## a-In–Ga–Zn–O with cation ratio In:Ga:Zn = 1:4:1, O atom (bonded to 3 Ga; 3.63 Å from the defect) at interstitial H (charge -1; as H on metal; nearest metals Ga at 1.6 Å, Ga at 1.7 Å, Ga at 2.9 Å, Ga at 3.1 Å and Ga at 3.2 Å)
LAK on r2SCAN geometries results
remark: such values missed their lab check; a learned potential made the glass; usually not the lowest form at this charge
quadrupole coupling C_Q of ¹⁷O: 4.92 MHz

## fluorinated α-Al2O3(0001), θ(F) = 15.3 nm⁻², reaction Al(CF3COO)* + 2 F* → Al vacancy + AlF2(CF3COO)(g) at a top Al atom (originally bonded to 3 O and 3 F), periodic surface cell, 1.37 nm² in area
r2SCAN+rVV10 results
remark: not checked against measurements
desorption energy of the etch product: 3.78 eV

## H2O on α-cristobalite SiO2(101) with 2.4 trimethylsiloxy and 2.4 OH groups per nm², associative (non-dissociative) adsorption at 0.61 nm⁻²
RPA@PBEsol//r2SCAN+rVV10 results
remark: not checked against measurements; one of several forms of this termination
adsorption energy (negative if bound): -0.60 eV

## gaseous SiF2(NEtMe), name: (ethylmethylamido)difluorosilicon
binary-encounter-Bethe (BEB) theory on Hartree-Fock orbitals with an ωB97M-V threshold results
remark: not checked against measurements
peak total electron-impact ionization cross section: 13.8 Å²
electron energy at the peak of the ionization cross section: 86 eV